DFT results

Within DFT-HSE06, the (0001) surface of V2Mo2Al3 (space group R-3m) (18.4 Å film) is found to have a D(E) averaged from about 0.2 eV below to about 0.2 eV above EF of 0.533 states/eV per atom.
Au incorporated on the Ir sublattice (Au(Ir)) (site 2 of 4) in Nb₂Ir₉Rh (space group No. 123) (2.78% Au-doped) was studied in DFT-HSE06, where its D(E) averaged from about 0.4 eV below to about 0.4 eV above EF equals 0.565 states/eV per atom.
Mo4CoGaS8 (space group F-43m) was studied in DFT-r2SCAN, where its lattice parameter along the a axis equals 9.906 angstrom, its D_calc equals 5.254 g/cm3, its average nearest-neighbor distance equals 2.231 angstrom and its mean nearest-neighbour distance of S equals 2.195 angstrom.
Within sX-LDA, FrLuS₂(112̄0) (space group No. 166) (4.0 Å slab) is found to have an electron affinity χ of 2.30 eV.
Within PET-OMat-S (machine-learned potential), Zn incorporated on the Rh sublattice (Zn(Rh)) in WRh₃ (space group No. 194) (1 out of 18) is found to have a substitutional energy of 0.59 eV.
Within SOGGA, K incorporated on the Cs sublattice (K(Cs)) in CsHF (space group No. 12) (1 out of 8) is found to have a substitutional energy of 0.06 eV.
Within DFT-r2SCAN, Pd₃Ni₃GeSi₂ (space group No. 157) is found to have a D(E) averaged from about 0.4 eV below to about 0.4 eV above EF of 0.263 states/eV per atom.
Within PET-OMat-S (machine-learned potential), a neutral Sn vacancy defect (Vac(Sn)) in NiAlSn (space group No. 216) (24-atom supercell, referenced to the pure elements) is found to have a formation energy E_f of 2.51 eV.
Within DFT-HSE06, neutral antisite Mg on the Ag sublattice (Mg(Ag)) (8-fold site) in Mg₃Ag₄Al (space group No. 166) (calculated in a cell of 32 atoms) is found to have a D(E) averaged from about 0.4 eV below to about 0.4 eV above EF of 0.219 states/eV per atom.
Within DFT-r2SCAN, a neutral Cu interstitial in NaLa2TlTe4 (space group P2/m) (32-atom cell, from the pure elements) is found to have a formation energy E_f of 1.47 eV.
Within DFT-PBEsol, InTaO3 (space group C2/m) is found to have a shortest nearest-neighbor distance of 1.859 angstrom.
Within rVV10, a 2D sheet of silicon monotelluride (space group No. 36) (2 ML) is found to have an ionisation energy of 4.56 eV.
Within PET-MAD-S 1.6+D3(BJ) (machine-learned potential), chalcopyrite copper gallium diselenide (space group No. 122) is found to have a B0 of 67 GPa. Measurements on it find a bulk modulus of 71 GPa (chalcopyrite).
LaMn₃Ge₂(101̄0) (space group No. 194) (10.5 Å slab) was studied in DFT-PBEsol (remark: doubtful), where its E_surf equals 1.87 J/m².
Ag₂Cu(101) (space group No. 129) (8.2 Å slab) was studied in rMS-RPBEl (remark: doubtful: it includes the strain energy of another functional's geometry), where its E_surf equals 1.01 J/m².
Within DFT-r2SCAN, B substituting for C (6-fold site) in UCrC2 (space group Pnma) (1 in 16) is found to have a lattice parameter along the a axis of 5.480 angstrom, a lattice constant b of 3.134 angstrom, a length of lattice vector c of 10.69 angstrom, a ⟨d⟩ from the doped site to its 6 NNs of 2.337 angstrom and a relative change in volume per atom of 0.545 %.
As incorporated on the Se sublattice (As(Se)) (site 4 of 6) in TeSe₃O (space group No. 1) (1 out of 18) was studied in DFT-r2SCAN, where its substitutional energy equals 1.33 eV.
Within PET-OMAD-S (machine-learned potential), MgGeAsP (space group No. 24) is found to have a Debye temperature derived from elastic moduli of 317.1 K.
Within HISS, CaNi₂Ga(101̄0) (space group No. 194) (10.6 Å slab) (remark: doubtful: it includes the strain energy of another functional's geometry) is found to have an E_surf of 1.56 J/m².
MgCuS2 (space group P3m1) was studied in MGGAC, where its D(E) averaged from about 0.2 eV below to about 0.2 eV above EF equals 0.653 states/eV per atom and its Fermi velocity averaged over the Fermi surface equals 2.834 10⁵ m/s.
Within r2SCAN+SOC, Sb substituting for Ta (site 4 of 4) in a sheet of Ta4WSe10 (1 in 8) is found to have a D(E) averaged from about 0.4 eV below to about 0.4 eV above EF of 0.371 states/eV per atom.
A neutral native N interstitial (Nᵢ) in Hf₅CrN₆ (space group No. 10) (24-atom supercell, referenced to the pure elements) was studied in DFT-PBEsol, where its formation energy E_f equals 1.82 eV.
Neutral antisite Cr on the As sublattice (Cr(As)) (next to 3 Cr and 6 Ti) in TiCrAs (space group No. 189) (calculated in a cell of 27 atoms) was studied in DFT-r2SCAN, where its mean outward relaxation of the nearest neighbours around the defect equals -0.027 angstrom and its max. displacement of host atoms equals 0.215 angstrom.
Ga₆Al₃As₅TeSb₃ (space group No. 157) (middle impurity pair) was studied in r2SCAN+D3(BJ)-ATM, where its pair association energy (negative favors association) equals -0.009 eV.